Calculated properties

crystal & space group & system & functional & remark & result & expt. \\
\hline
Rb₂NaMnH₆ & P-3m1, no. 164 & - & TASK & doubtful: differences from other cells or methods may come from unequal k-meshes, smearings or other settings & largest spin moment on one atom 3.746 μB & - \\
AgCoCl₃ & Cmc2₁, no. 36 & - & HSE06+D3 & not the ground state & largest spin moment on one atom 2.661 μB & - \\
K₃Ta₂FeO₉ & P-3m1, no. 164 & - & r2SCAN+rVV10 & - & largest spin moment on one atom 2.380 μB & - \\
O3-sodium cobalt oxide & R-3m, no. 166 & (11-20) facet, 8.7 Å film & HSE & - & largest spin moment on one atom 2.919 μB & - \\
BaOsF₆ & R-3m, no. 166 & (11-20) facet, 3.8 Å film & GGA-PBEsol & - & largest spin moment on one atom 1.149 μB & - \\
Hf₂FePtSb₂ & I-42d, no. 122 & (110) facet, 6.6 Å film & r²SCAN & doubtful & largest spin moment on one atom 2.340 μB & - \\
Mg₂MnGaN₄ & Pmn2₁, no. 31 & - & r2SCAN+rVV10 & - & largest spin moment on one atom 1.702 μB & - \\
Mg₁₄CoGe₁₃O₄₂ & R3, no. 146 & - & r2SCAN+rVV10 & - & largest spin moment on one atom 3.229 μB & - \\
TiNi₇ & Fm-3m, no. 225 & - & HISS & - & largest spin moment on one atom 1.245 μB & - \\
Sr₄HgSn₂ & R-3m, no. 166 & point defect Sb_Sn, 1 in 8 & r2SCAN+rVV10 & - & largest spin moment on one atom 0.036 μB & - \\
Ga₂V₂O₇ & C2/m, no. 12 & - & HISS & - & largest spin moment on one atom 0.917 μB & - \\
MnPd₂O₆ & P-31m, no. 162 & - & DFT-LDA & - & largest spin moment on one atom 2.622 μB; hole mass (harmonic mean over directions) 3.678 m_e & - \\
SrMn₂F₆ & P-31m, no. 162 & (10-11) facet, 7.0 Å film & HSE & doubtful: the result may have an error that comes from the set-up or the analysis & largest spin moment on one atom 4.406 μB & - \\
CoI₂O₆ & P2₁, no. 4 & (100) facet, 10.8 Å film & r2SCAN+rVV10 & - & largest spin moment on one atom 2.649 μB & - \\
K₂VBr₆ & C2/m, no. 12 & (110) facet, 11.7 Å film & vdW-DF2 & - & largest spin moment on one atom 1.263 μB & - \\
CsUAuSe3 & Cmcm & - & r2SCAN+SOC & - & largest spin moment on one atom 2.043 μB; largest orbital moment on one atom, in size 1.067 μB & - \\
V₂Ti₂O₇ & C2/m, no. 12 & - & LDA+U & - & largest spin moment on one atom 1.883 μB & - \\
rutile NiF2 & P42/mnm & - & r²SCAN & - & largest spin moment on one atom 1.740 μB & ordered moment = 2 μB (tetragonal, for Ni, 23 K) \\
KCr₅Se₈ & C2/m, no. 12 & - & r2SCAN+rVV10 & - & largest spin moment on one atom 3.067 μB & - \\
3R beta-CuCNS & R3m & V substituting for Cu, 12.5% V & r²SCAN & doubtful & largest spin moment on one atom 2.324 μB & - \\
MgCd₃S₃Se & Pm, no. 6 & neutral point defect V_Cd (site 1 of 3), 32-atom cell & r²SCAN & - & largest spin moment on one atom 0.338 μB & - \\
AgInSeO5 & C2/c & neutral Se vacancy, 32-atom cell & r²SCAN & - & largest spin moment on one atom 0.270 μB & - \\
CdCrF₆ & R-3, no. 148 & - & PBEsol+U & - & largest spin moment on one atom 2.031 μB & - \\
Ba₂UMnO₆ & Fm-3m, no. 225 & - & SOGGA & - & largest spin moment on one atom 4.122 μB & - \\
CdCo₂F₆ & P-31m, no. 162 & (10-10) facet, 4.5 Å film & r²SCAN & - & largest spin moment on one atom 2.551 μB & - \\
KRuTeO₆ & P312, no. 149 & (11-20) facet, 7.8 Å film & r²SCAN & not the ground state & largest spin moment on one atom 1.700 μB & - \\
orthorhombic perovskite ScVO₃ & - & (001) facet, 5.0 Å film & r²SCAN & doubtful: the result may have an error that comes from the set-up or the analysis & largest spin moment on one atom 1.496 μB & - \\
NiGaAlO₄ & Imma, no. 74 & - & r2SCAN+rVV10 & not the ground state & largest spin moment on one atom 1.658 μB & - \\
Li₂MgBr₄ & Cmmm, no. 65 & point defect Bi_Mg, 1 in 8 & DD-RSH-CAM & doubtful: differences from other cells or methods may come from unequal k-meshes, smearings or other settings & largest spin moment on one atom 0.448 μB & - \\
ScMnF₅ & C2/c, no. 15 & - & DFT-LDA & - & largest spin moment on one atom 4.854 μB & - \\
Na₂ScCrSe₄ & P2/m, no. 10 & - & GGA-PBEsol & - & largest spin moment on one atom 2.926 μB & - \\
BaB₂VO₆ & R-3, no. 148 & point defect Si_B, 1 in 8 & r²SCAN & doubtful: the run may have ended in a false, metastable or unconverged electronic or spin state & largest spin moment on one atom 1.365 μB & - \\